Computed values

Within PBE+D3(BJ), a two-dimensional (2D) nanosheet of HfTiN2Cl2 [Pmm2] (N = 2 layers) (remark: doubtful) is found to have an ionization energy of 5.37 eV.

Within DFT (PBEsol), the (010) surface of ScAlN2 [C2/m] (4.5 Å thick) is found to have an ionization energy of 3.84 eV.

The (010) surface of InGa4P3As2 [Cm] (5.9 Å thick) was studied in DFT (PBEsol), where its ionization energy equals 5.18 eV.

The (100) surface of HfTiO4 [I-4m2] (7.8 Å thick) was studied in r2SCAN+rVV10, where its ionization energy equals 7.15 eV.

The (11-20) surface of HfSiC2 [P3m1] (6.6 Å thick) was studied in DFT (PBEsol), where its ionization energy equals 4.11 eV.

The (10-10) surface of CsICl2 [R-3m] (7.2 Å thick) was studied in r2SCAN meta-GGA, where its ionization energy equals 6.17 eV.

The (100) surface of polar orthorhombic HfO2 [Pca21] (5.2 Å thick) was studied in DFT (PBE), where its ionization energy equals 7.17 eV.

Within PBEsol+D3(BJ), the (11-20) surface of In3Al2P4As [R3m] (8.1 Å thick) is found to have an ionization energy of 5.26 eV.

The (100) surface of HgZnF4 [Cmmm] (14.0 Å thick) was studied in PBEsol+D3(BJ), where its ionization energy equals 7.85 eV.

Within revPBE+D3(BJ), the (11-20) surface of wurtzite ZnSe [P63mc] (10.1 Å thick) is found to have an ionization energy of 5.71 eV. Experiment gives ZnSe (F-43m) an ionisation energy of 6.82 eV (vacuum-cleaved surface).

A two-dimensional (2D) nanosheet of InSbTe3 [R3m] (N = 2 layers) was studied in DFT-LDA (remark: doubtful), where its ionization energy equals 5.14 eV.

A sheet of WMoSe2Te2 [Pm] (1 layer) was studied in DFT-LDA, where its ionization energy equals 5.17 eV.